crystal	case	theory	remark	result
wz-AlN:Zn,Sn with 4.17% Zn and 4.17% Sn as percentages of all cation sites	fully relaxed, single Al₄₄Zn₂Sn₂N₄₈ SQS, single domain	DFT-LDA	the same calculation in r2SCAN+rVV10 missed its lab check	piezoelectric coefficient d33 6.0 pm/V; piezoelectric coefficient d31 -2.6 pm/V; piezoelectric coefficient d15 -3.5 pm/V; effective piezoelectric coefficient d33,f of a clamped film along c 4.45 pm/V
wz-AlN:Be,Si with 25% Be and 25% Si as percentages of all cation sites	fully relaxed, single Al₂₄Be₁₂Si₁₂N₄₈ SQS, single domain	r²SCAN	the same calculation in r2SCAN+rVV10 missed its lab check	piezoelectric coefficient d33 3.1 pm/V; piezoelectric coefficient d31 -1.1 pm/V; piezoelectric coefficient d15 -1.0 pm/V; effective piezoelectric coefficient d33,f of a clamped film along c 2.51 pm/V
polar orthorhombic (Pca21) Hf₀.₅Zr₀.₅O₂ with Gd on 6.25% of the cation sites and F on 3.12% of the anion sites	cell and ions relaxed to zero stress, single Hf₁₅Zr₁₅Gd₂O₆₂F₂ SQS cell, single-domain state, 1 along the long axis, 3 along P measured from the fluorite phase	GGA-PBEsol	not checked against measurements	piezoelectric coefficient d33 -2.3 pm/V; piezoelectric coefficient d31 -2.4 pm/V; piezoelectric coefficient d32 -2.4 pm/V; piezoelectric coefficient d15 -2.9 pm/V; piezoelectric coefficient d24 8.7 pm/V; effective piezoelectric coefficient d33,f of a clamped film along c -3.91 pm/V
polar orthorhombic (Pca21) HfO2 with Al on 3.12% of the cation sites and F on 1.56% of the anion sites	stress-free, one quasi-random Hf31AlO63F cell, single domain, axis 1 the long one and 3 along the polarization as counted from fluorite	r2SCAN+rVV10	not checked against measurements	piezoelectric coefficient d33 -1.9 pm/V; piezoelectric coefficient d31 -3.6 pm/V; piezoelectric coefficient d32 -1.9 pm/V; piezoelectric coefficient d15 -3.5 pm/V; piezoelectric coefficient d24 6.2 pm/V; effective piezoelectric coefficient d33,f of a clamped film along c -3.50 pm/V
wurtzite AlN with B on 8.33% of the cation sites, with the dopants confined to every second basal plane	stress-free, Al44B4N48 cell, single domain	DFT-LDA	the same calculation in r2SCAN+rVV10 missed its lab check	piezoelectric coefficient d33 5.6 pm/V; piezoelectric coefficient d31 -2.3 pm/V; piezoelectric coefficient d15 -2.4 pm/V; effective piezoelectric coefficient d33,f of a clamped film along c 4.19 pm/V
polar orthorhombic (Pca21) ZrO2 with Cd on 3.12% of the cation sites and compensating vacancies on 1.56% of the O sites	stress-free, one quasi-random Zr31CdO63 cell, single domain, axis 1 the long one and 3 along the polarization as counted from fluorite	r²SCAN	not checked against measurements	piezoelectric coefficient d33 -1.4 pm/V; piezoelectric coefficient d31 -3.2 pm/V; piezoelectric coefficient d32 -3.3 pm/V; piezoelectric coefficient d15 -3.2 pm/V; piezoelectric coefficient d24 8.6 pm/V; effective piezoelectric coefficient d33,f of a clamped film along c -3.39 pm/V
polar o-phase of ZrO₂ (Pca2_1) with Ge substituting 6.25% of the cations and 1.56% of the O sites left vacant without charge compensation	cell and ions relaxed to zero stress, single Zr₃₀Ge₂O₆₃ SQS cell, single-domain state, 1 along the long axis, 3 along P measured from the fluorite phase	r2SCAN+rVV10	not checked against measurements	piezoelectric coefficient d33 -3.2 pm/V; piezoelectric coefficient d31 -3.1 pm/V; piezoelectric coefficient d32 -3.3 pm/V; piezoelectric coefficient d15 -7.4 pm/V; piezoelectric coefficient d24 10.9 pm/V; effective piezoelectric coefficient d33,f of a clamped film along c -5.17 pm/V
wz-AlN:Zn,Mo with 12.5% Zn and 4.17% Mo as percentages of all cation sites	fully relaxed, single Al₄₀Zn₆Mo₂N₄₈ SQS, single domain	HSE	the same calculation in r2SCAN+rVV10 missed its lab check	piezoelectric coefficient d33 6.5 pm/V; piezoelectric coefficient d31 -2.5 pm/V; piezoelectric coefficient d15 -2.6 pm/V; effective piezoelectric coefficient d33,f of a clamped film along c 4.78 pm/V
Pca2₁ Hf₀.₅Zr₀.₅O₂ with 18.8% Al on cation sites, compensated by vacancies on 4.69% of O sites	cell and ions relaxed to zero stress, single Hf₁₃Zr₁₃Al₆O₆₁ SQS cell, single-domain state, 1 along the long axis, 3 along P measured from the fluorite phase	r²SCAN	not checked against measurements	piezoelectric coefficient d33 -4.3 pm/V; piezoelectric coefficient d31 -2.5 pm/V; piezoelectric coefficient d32 -1.5 pm/V; piezoelectric coefficient d15 -1.3 pm/V; piezoelectric coefficient d24 6.0 pm/V; effective piezoelectric coefficient d33,f of a clamped film along c -5.36 pm/V
wz-AlN:Li,P with 4.17% Li and 4.17% P as percentages of all cation sites	fully relaxed, single Al₄₄Li₂P₂N₄₈ SQS, single domain	DFT-LDA	the same calculation in r2SCAN+rVV10 missed its lab check	piezoelectric coefficient d33 6.4 pm/V; piezoelectric coefficient d31 -2.7 pm/V; piezoelectric coefficient d15 -3.2 pm/V; effective piezoelectric coefficient d33,f of a clamped film along c 4.78 pm/V
wurtzite Al₀.₆₇Sc₀.₃₃N with substitutional Mg (2.08% of cations) and substitutional O (2.08% of anions)	fully relaxed, single Al₃₁Sc₁₆MgN₄₇O SQS, single domain	DFT-LDA	the same calculation in r2SCAN+rVV10 missed its lab check	piezoelectric coefficient d33 39.7 pm/V; piezoelectric coefficient d31 -13.9 pm/V; piezoelectric coefficient d15 -2.5 pm/V; effective piezoelectric coefficient d33,f of a clamped film along c 17.23 pm/V
polar Pca2₁ phase of ZrO₂ with 6.25 cat.% Y and 6.25 cat.% Nb	cell and ions relaxed to zero stress, single Zr₂₈Y₂Nb₂O₆₄ SQS cell, single-domain state, 1 along the long axis, 3 along P measured from the fluorite phase	DFT-LDA	not checked against measurements	piezoelectric coefficient d33 -3.7 pm/V; piezoelectric coefficient d31 -1.0 pm/V; piezoelectric coefficient d32 -2.8 pm/V; piezoelectric coefficient d15 -2.0 pm/V; piezoelectric coefficient d24 9.8 pm/V; effective piezoelectric coefficient d33,f of a clamped film along c -5.03 pm/V
wurtzite Al0.67Sc0.33N with Mg on 4.17% of the cation sites and O on 4.17% of the anion sites	stress-free, one quasi-random Al30Sc16Mg2N46O2 cell, single domain	r²SCAN	the same calculation in r2SCAN+rVV10 missed its lab check	piezoelectric coefficient d33 27.8 pm/V; piezoelectric coefficient d31 -9.7 pm/V; piezoelectric coefficient d15 -2.1 pm/V; effective piezoelectric coefficient d33,f of a clamped film along c 14.41 pm/V
yttrium-doped wurtzite Al₀.₈₃Sc₀.₁₇N (8.33% of cation sites)	fully relaxed, single Al₃₆Sc₈Y₄N₄₈ SQS, single domain	HSE	the same calculation in r2SCAN+rVV10 missed its lab check	piezoelectric coefficient d33 14.6 pm/V; piezoelectric coefficient d31 -5.6 pm/V; piezoelectric coefficient d15 -3.0 pm/V; effective piezoelectric coefficient d33,f of a clamped film along c 8.87 pm/V
polar Pca2₁ phase of Hf₀.₅Zr₀.₅O₂ with 3.12 cat.% Mg and 3.12 cat.% W	cell and ions relaxed to zero stress, single Hf₁₅Zr₁₅MgWO₆₄ SQS cell, single-domain state, 1 along the long axis, 3 along P measured from the fluorite phase	HSE	not checked against measurements	piezoelectric coefficient d33 -1.9 pm/V; piezoelectric coefficient d31 -7.2 pm/V; piezoelectric coefficient d32 -1.7 pm/V; piezoelectric coefficient d15 -5.4 pm/V; piezoelectric coefficient d24 6.1 pm/V; effective piezoelectric coefficient d33,f of a clamped film along c -3.94 pm/V
tellurium-doped Hf₀.₅Zr₀.₅O₂ in the polar Pca2_1 phase, Te on 12.5% of cation sites	cell and ions relaxed to zero stress, single Hf₁₄Zr₁₄Te₄O₆₄ SQS cell, single-domain state, 1 along the long axis, 3 along P measured from the fluorite phase	r2SCAN+rVV10	not checked against measurements; functionals disagree widely	piezoelectric coefficient d33 -0.7 pm/V; effective piezoelectric coefficient d33,f of a clamped film along c -2.24 pm/V
polar orthorhombic (Pca21) ZrO2 with Ga on 3.12% of the cation sites and Nb on 3.12% of the cation sites	stress-free, one quasi-random Zr30GaNbO64 cell, single domain, axis 1 the long one and 3 along the polarization as counted from fluorite	HSE	not checked against measurements	piezoelectric coefficient d33 -1.7 pm/V; piezoelectric coefficient d31 -6.9 pm/V; piezoelectric coefficient d32 -2.6 pm/V; piezoelectric coefficient d15 -5.8 pm/V; piezoelectric coefficient d24 8.4 pm/V; effective piezoelectric coefficient d33,f of a clamped film along c -4.03 pm/V
cerium-doped Hf₀.₅Zr₀.₅O₂ in the polar Pca2_1 phase, Ce on 12.5% of cation sites	cell and ions relaxed to zero stress, single Hf₁₄Zr₁₄Ce₄O₆₄ SQS cell, single-domain state, 1 along the long axis, 3 along P measured from the fluorite phase	r²SCAN	not checked against measurements	piezoelectric coefficient d33 -2.1 pm/V; piezoelectric coefficient d31 -3.6 pm/V; piezoelectric coefficient d32 -2.0 pm/V; piezoelectric coefficient d15 -3.0 pm/V; piezoelectric coefficient d24 7.9 pm/V; effective piezoelectric coefficient d33,f of a clamped film along c -3.89 pm/V
calcium-doped wurtzite ZnO (16.7% of cation sites)	fully relaxed, single Zn₄₀Ca₈O₄₈ SQS, single domain	HSE	the same calculation in r2SCAN+rVV10 missed its lab check	piezoelectric coefficient d33 19.1 pm/V; piezoelectric coefficient d31 -8.3 pm/V; piezoelectric coefficient d15 -10.1 pm/V; effective piezoelectric coefficient d33,f of a clamped film along c 8.82 pm/V
Pca21-phase Hf₀.₅Zr₀.₅O₂ doped with 12.5% Al and 6.25% Ge (cation-site basis) and containing 3.12% compensating O vacancies (O-site basis)	cell and ions relaxed to zero stress, single Hf₁₃Zr₁₃Al₄Ge₂O₆₂ SQS cell, single-domain state, 1 along the long axis, 3 along P measured from the fluorite phase	r2SCAN+rVV10	not checked against measurements; the polar phase is strongly distorted	piezoelectric coefficient d33 -4.1 pm/V; piezoelectric coefficient d31 -6.8 pm/V; piezoelectric coefficient d32 -0.9 pm/V; piezoelectric coefficient d15 -8.4 pm/V; piezoelectric coefficient d24 4.0 pm/V; effective piezoelectric coefficient d33,f of a clamped film along c -5.76 pm/V
wz-ZnO:Li,Sc with 4.17% Li and 4.17% Sc as percentages of all cation sites	fully relaxed, single Zn₄₄Li₂Sc₂O₄₈ SQS, single domain	DFT-LDA	the same calculation in r2SCAN+rVV10 missed its lab check	piezoelectric coefficient d33 13.7 pm/V; piezoelectric coefficient d31 -6.7 pm/V; piezoelectric coefficient d15 -13.8 pm/V; effective piezoelectric coefficient d33,f of a clamped film along c 6.40 pm/V
Pca21-phase ZrO₂ doped with 6.25% Al and 6.25% Gd (cation-site basis) and containing 3.12% compensating O vacancies (O-site basis)	cell and ions relaxed to zero stress, single Zr₂₈Al₂Gd₂O₆₂ SQS cell, single-domain state, 1 along the long axis, 3 along P measured from the fluorite phase	HSE	not checked against measurements; a more distorted form of the stress-free polar phase is lower	piezoelectric coefficient d33 -3.5 pm/V; piezoelectric coefficient d31 -6.5 pm/V; piezoelectric coefficient d32 -1.8 pm/V; piezoelectric coefficient d15 -7.4 pm/V; piezoelectric coefficient d24 10.2 pm/V; effective piezoelectric coefficient d33,f of a clamped film along c -5.45 pm/V
Pca2₁ ZrO₂ with 6.25% Yb on cation sites, compensated by vacancies on 1.56% of O sites	cell and ions relaxed to zero stress, single Zr₃₀Yb₂O₆₃ SQS cell, single-domain state, 1 along the long axis, 3 along P measured from the fluorite phase	r²SCAN	not checked against measurements	piezoelectric coefficient d33 -1.6 pm/V; piezoelectric coefficient d31 -2.6 pm/V; piezoelectric coefficient d32 -3.1 pm/V; piezoelectric coefficient d15 -3.0 pm/V; piezoelectric coefficient d24 8.9 pm/V; effective piezoelectric coefficient d33,f of a clamped film along c -3.33 pm/V
polar orthorhombic (Pca21) ZrO₂ with La on 3.12% of the cation sites and Cl on 1.56% of the anion sites	cell and ions relaxed to zero stress, single Zr₃₁LaO₆₃Cl SQS cell, single-domain state, 1 along the long axis, 3 along P measured from the fluorite phase	r2SCAN+rVV10	not checked against measurements	piezoelectric coefficient d33 -2.7 pm/V; piezoelectric coefficient d31 -3.2 pm/V; piezoelectric coefficient d32 -3.2 pm/V; piezoelectric coefficient d15 -3.5 pm/V; piezoelectric coefficient d24 7.9 pm/V; effective piezoelectric coefficient d33,f of a clamped film along c -4.64 pm/V